According to ωB97X-D3(BJ), the gas-phase ligand exchange Co(Me-amd)2 + SiH2Cl2 → Co(Me-amd)Cl + SiH2ClN(C(CH3)(NCH3))(CH3) (Me-amd: N,N'-dimethylacetamidinate) has a reaction entropy ΔS_r (298 K, 1 bar) of 18.7 J/(mol K) and a ZPE contribution to the enthalpy of reaction of 4.0 kJ/mol.
At the PBE0-D3(BJ)/SMD//B3LYP-D4 with no outer waters and a literature proton hydration energy level, the aqueous equilibrium [Ce(C3H3O4)(OH)(H2O)6]²⁺ ⇌ [Ce(C3H2O4)(OH)(H2O)4]⁺ + 2 H2O + H⁺ (ligand, in any protonation state: malonate) (remark: the same calculation in ωB97M-V/SMD missed its lab check; the method's mean absolute error on like measurements is 4.1 log units) shows a pKa (25 °C) of -2.2.
At the ωB97M-V//ωB97X-D3(BJ) level, Rh(CH₃O)₂Cl + CH₃OH → Rh(CH₃O)₃ + HCl (gas-phase protonolysis) shows an Eckart tunnelling correction κ for the highest-energy TS at 100 °C of 1, an Eckart tunnelling correction κ for the highest-energy TS at 200 °C of 1, an Eckart tunnelling correction κ for the highest-energy TS at 300 °C of 1 and an Eckart tunnelling correction κ for the highest-energy TS at 400 °C of 1.
According to LAK on r2SCAN geometries, an O atom (neighbours Zn at 1.89 Å (which has 4 O), Zn at 1.96 Å (3 O), Zn at 1.99 Å (4 O), In at 2.44 Å (6 O); 3.7 Å from the defect) at an O vacancy holding one H (charge 0; as H on metal; the missing O was bonded to 1 In and 3 Zn; nearest metals Zn at 2.0 Å, Zn at 2.3 Å, Zn at 2.3 Å, In at 2.4 Å and Zn at 2.7 Å) in indium zinc oxide (amorphous, 1 In per 2 Zn) (remark: a learned potential made the glass; it may ionize in a larger cell; this form is never the stable one in HSE06) has a local s spin magnetization inside the PAW sphere of 0.008 electrons and an on-site p spin magnetisation within the PAW radius of 0.076 electrons.
According to DD-r2SCAN + one-dimensional multiphonon theory with HSE06 coupling, S on O's site next to a vacancy of O in monoclinic HfO2 [P21/c] (on the O site with 3 Hf neighbours at a mean 2.08 Å and the O site with 3 Hf neighbours at a mean 2.08 Å, net spin 1 μB at charge +1 and 0 μB at charge 0, in a metastable form at charge 0) (remark: other routes probably dominate; depends on where the coupling is taken; such values missed their lab check badly, and real capture can be far faster) has a direct MPE electron capture cross section at 300 K (initial charge +1) of 2e-19 cm².
According to r2SCAN on r2SCAN+rVV10 geometries, the reaction Ge-Ge + H2S → Ge-SH + H-Ge of one molecule with one Ge-Ge bond in GeSe in non-crystalline form (at a representative 2.6 Å bond whose attacked Ge binds 3 Se and 1 Ge and whose leaving Ge binds 2 Se and 1 Ge at 94° and 103° to the bond) (remark: the same calculation in r2SCAN+rVV10 missed its lab check on reaction energies; a learned potential made the glass; the attacked bond doesn't fully break) has an energy change on reaction, starting from the free gas and the gas-free glass (negative when favoured) of 1.76 eV.
At the r2SCAN on HSE06 geometries level, N_O-N_O in C-type Y₂O₃ (charge +3, spin 1/2, about C1 symmetry, nucleus: N with 1 N at 1.18 Å and 3 Y at 2.42 to 2.95 Å, part of the defect and with the most spin) (remark: in a test radical the isotropic part was over 25% off the all-electron value) shows an isotropic hyperfine parameter A_iso of ¹⁴N of 17.1 MHz and a ¹⁴N dipolar HFCC A_dip (A∥ = A_iso + 2A_dip) of 23.7 MHz.
At the DFT-r2SCAN level, P-4m2 InAlP₂ with 3.4×10²⁰ Si atoms/cm³ occupying 3.12% of the In positions (long-range-ordered alloy, regularly spaced neutral dopants, constrained to the pristine r2SCAN cell, no SO coupling) (remark: not checked against measurements; the sampled k-points may miss some valleys) shows a Fermi level relative to the conduction band minimum of the undoped host at the same electron concentration with a jellium background of 0.182 eV.
At the r2SCAN-D4//ωB97X-D3(BJ) level, the gas-phase insertion MoH2(EtCp)2 + SiF2 → MoH(SiHF2)(EtCp)2 (remark: the same calculation in ωB97M-V missed its lab check on activation energies; part of the path wasn't followed, so the barrier may be higher) shows a relative enthalpy ΔH of the singlet TS at 298 K (separated reactants as zero) of -1.1 kJ/mol.
According to CCSD(T) with a fixed core hole on r2SCAN+rVV10 geometries, an O atom (bonded to H and S) of gaseous methanesulfonic acid (MeSO3H) (in the isolated-molecule limit) has an O 1s binding energy shift relative to O bonded to 2 H in gas-phase H₂O of 0.54 eV.
According to r2SCAN + one-dimensional multiphonon theory with HSE06 coupling, the point defect Nb_Ga in monoclinic Ga₂O₃ (6-fold O-coordinated Ga site, mean distance 2.00 Å, total magnetic moment 0 μB for q = +2 and 1 μB for q = +1) (remark: from an extrapolated curve; other routes probably dominate; such values missed their lab check badly, and real capture can be far faster) has a direct MPE electron capture cross section at 300 K (initial charge +2) of 4.5e-15 cm².
At the DFT-PBEsol level, Co at the Cu(111)/Al-terminated wurtzite AlN(0001) coincidence interface (0.72 nm² of interface per solute atom, surface cell ratio 13:9, relative rotation 13.9°, residual AlN strain -2.2% / -2.2%) (remark: the same calculation in r2SCAN missed its lab check; an idealized interface, with no sites tried inside the AlN; the host has moments that may be an artifact; the conductor would break within itself first) shows a solute-induced change in the work of separation per solute atom in the Rice-Wang model, solute on the Cu side after fracture (negative = embrittling) of 0.13 eV.